At the optPBE-vdW level, a neutral Ir vacancy in IrBiO4 (space group P-1) (36-atom cell) shows a density of states within about 0.4 eV of the Fermi level of 0.508 states/eV per atom.

According to PBEsol+D3(BJ), AlGa₃Zn₃ (space group #148) has a density of states within about 0.4 eV of the Fermi level of 0.294 states/eV per atom.

According to HSE, Zn₇Ag₂Ca₃ (space group #166) has a density of states within about 0.4 eV of the Fermi level of 0.391 states/eV per atom.

At the r2SCAN-L level, Y₂C₂Se (space group #2) shows a density of states within about 0.4 eV of the Fermi level of 0.302 states/eV per atom.

At the r²SCAN level, a neutral S vacancy in TiCu3S4 (space group I-42m) (32-atom cell) shows a density of states within about 0.4 eV of the Fermi level of 0.599 states/eV per atom.

According to BEEF-vdW, an As-for-O substitution (site 2 of 2) in Nb₄O₅ (space group #137) (1/20 substitution) has a density of states within about 0.4 eV of the Fermi level of 0.331 states/eV per atom.

At the DFT-LDA level, a neutral Ti antisite on the Mo site in MoTi₂ZrN₂ (space group #10) (calculated in a cell of 24 atoms) shows a density of states within about 0.4 eV of the Fermi level of 0.556 states/eV per atom.

At the r²SCAN level, an In-for-Sn substitution in BiSnLa₆ (space group #123) (1/4 substitution) shows a density of states within about 0.4 eV of the Fermi level of 1.192 states/eV per atom.